DFT results

[r²SCAN] diamond (carbon), (100) facet, top layer C, then C: filled surface states above valence top = 0.18 eV, empty surface states below conduction bottom = 2.67 eV, tensile surface stress averaged over directions = -0.8 N/m